{"formula": "F on O's site in amorphous In-Zn oxide (In:Zn = 1:2)", "case": "at an O site originally bonded to Zn at 1.95 Å, In at 2.15 Å, In at 2.23 Å, Zn at 2.46 Å, In at 2.48 Å", "xc": "HSE06 (relaxed in HSE06)", "remark": "a learned potential made the glass; not checked against measurements; one site in one model; one of its charges may have a lower form", "E_c − ε(+/−) [eV]": -1.68}
{"formula": "N_O in amorphous In-Ga-Zn-O (In:Ga:Zn = 4:1:1)", "case": "at an O site with original In–O bond lengths of 2.04, 2.09 and 2.12 Å", "xc": "r²SCAN", "remark": "a learned potential made the glass; not checked against measurements, and a related check on crystals missed; a single hole may be bound too weakly; one site in one model", "E_c − ε(+/0) [eV]": 0.12, "ε(+/0) − E_v [eV]": 1.14}
{"formula": "interstitial H in amorphous In-Ge-O with an In/Ge atomic ratio of 5/1", "case": "155-atom model no. 4", "xc": "HSE06", "remark": "a learned potential made the glass; not checked against measurements; the RPA puts such levels lower in energy", "level depth E_C − ε(+1/-1) with each charge at its own most stable site (charge -1 limited to the hydride form) [eV]": -1.09}
{"formula": "O-site vacancy in amorphous quaternary In–Ga–Mg–O, In:Ga:Mg = 1:1:1", "case": "mean across sites", "xc": "DD-PBE0", "remark": "a learned potential made the glass; not checked against measurements; at some sites another trap is over 1 eV lower", "E_c − ε(2+/0) [eV]": 0.81, "energy separation E_C − E_T for the +2/0 transition, each charge state having made any downhill hop [eV]": 0.69, "ε(+2/0) below the CBM, with both charge states at the same site [eV]": 0.94}
{"formula": "O vacancy filled by one H in amorphous InGaZnO4", "case": "mean over 3 sites with 1 In + 2 Ga + 1 Zn around the site", "xc": "HSE06", "remark": "a learned potential made the glass; not checked against measurements; the RPA puts such levels lower in energy; some of its traps are shallow in r2SCAN, and may ionise in a larger cell; leaves out sites that trap nothing; at some sites another trap is over 1 eV lower", "E_c − ε(+/−) [eV]": -0.85, "energy separation E_C − E_T for the +1/-1 transition, each charge state having made any downhill hop [eV]": -0.89}
{"formula": "O-vacancy defect in an a-In-Ga-O film composition of In:Ga = 1:1 (atomic)", "case": "180-atom model no. 4", "xc": "HISS", "remark": "a learned potential made the glass; not checked against measurements", "(+2/0) charge transition level below the conduction band minimum, between the most stable site of each charge state [eV]": 0.21}
{"formula": "interstitial O in amorphous Ga-Zn-O with an Ga/Zn atomic ratio of 1/2", "case": "at a site where it rests at charge 0 as a peroxide ion, with O bonded to Zn at 1.97 Å, Ga at 2.21 Å, Zn at 2.24 Å, and O bonded to Zn at 1.93 Å, Zn at 2.00 Å", "xc": "r²SCAN", "remark": "a learned potential made the glass; not checked against measurements, and a related check on crystals missed; a single hole may be bound too weakly; one site in one model; includes a lasting rearrangement of the glass; a lower form of another sort isn't counted; the holes would rather be in the valence band", "E_c − ε(−/2−) [eV]": 1.77, "ε(−/2−) − E_v [eV]": -0.21}
{"formula": "interstitial oxygen in amorphous indium gallium zinc oxide (In:Ga:Zn = 2:1:1)", "case": "site whose relaxed q = 0 state is a peroxy group, bonds in Å: first O to Ga 2.05, In 2.49 and In 2.60, second O to In 2.15 and 2.21", "xc": "r²SCAN", "remark": "a learned potential made the glass; not checked against measurements, and a related check on crystals missed; a single hole may be bound too weakly; one site in one model; includes a lasting rearrangement of the glass; a lower form of another sort isn't counted", "E_c − ε(0/−) [eV]": 0.17, "ε(0/−) − E_v [eV]": 1.07}
{"formula": "substitutional N on the O site in amorphous Ga-Zn-O (Ga:Zn = 5:1)", "case": "at an O site with original Ga–O bond lengths of 1.84, 1.88 and 1.90 Å", "xc": "HSE06 (relaxed in HSE06)", "remark": "a learned potential made the glass; not checked against measurements, and a related check on crystals missed; one site in one model", "E_c − ε(+/0) [eV]": 1.98, "E_c − ε(0/−) [eV]": 1.43, "ε(+/−) − E_v [eV]": 1.70, "ε(+/0) − E_v [eV]": 1.43, "ε(0/−) − E_v [eV]": 1.97}
{"formula": "interstitial H in amorphous In-Sn-Zn oxide (In:Sn:Zn = 3:1:2)", "case": "145-atom sample no. 3", "xc": "HSE06", "remark": "a learned potential made the glass; not checked against measurements; the RPA puts such levels lower in energy", "level depth E_C − ε(+1/-1) with each charge at its own most stable site (charge -1 limited to the hydride form) [eV]": -1.27, "(+1/-1) charge transition level below the conduction band minimum, between the most stable site of each charge state [eV]": -0.78}
{"formula": "substitutional Cl on the O site in amorphous In-Ga-O (In:Ga = 1:2)", "case": "at an O site with original Ga–O bond lengths of 1.88, 1.94, 2.03 and 2.07 Å", "xc": "DD-PBE0", "remark": "a learned potential made the glass; not checked against measurements; one site in one model; one of its charges may have a lower form; includes a lasting rearrangement of the glass", "E_c − ε(+/−) [eV]": -0.28}
{"formula": "interstitial oxygen in amorphous indium gallium zinc oxide (In:Ga:Zn = 3:1:2)", "case": "site whose relaxed q = 0 state is a peroxy group, bonds in Å: first O to Ga 1.86 and In 2.27, second O to Zn 2.02 and In 2.32", "xc": "r²SCAN", "remark": "a learned potential made the glass; not checked against measurements, and a related check on crystals missed; the RPA puts such levels lower in energy; one site in one model", "E_c − ε(0/2−) [eV]": 0.46}